SrSi2 in P-3m1, trigonal by DFT-PBEsol -> intrinsic resistivity at 300 K 22 μΩ-cm
CaLaZn4 in F-43m by DFT-r2SCAN -> intrinsic resistivity at 300 K 32 μΩ-cm
Ca2Rh3P in R-3m by DFT-r2SCAN -> intrinsic resistivity at 300 K 36 μΩ-cm
V2Al3 in P4/m by DFT-r2SCAN -> intrinsic resistivity at 300 K 36 μΩ-cm
Ti3AlC2N2 in P3m1, trigonal by DFT-r2SCAN -> intrinsic resistivity at 300 K 29 μΩ-cm
fcc YH2 by DFT-r2SCAN -> intrinsic resistivity at 300 K 16 μΩ-cm
BaCu2Sn in R-3m, on the lattice of BaAu2Sn by DFT-PBEsol -> intrinsic resistivity at 300 K 47 μΩ-cm
Ta2NbTiN4 in Pmm2, orthorhombic, lattice fixed to that of Ta2NbVN4 by DFT-r2SCAN -> intrinsic resistivity at 300 K 30 μΩ-cm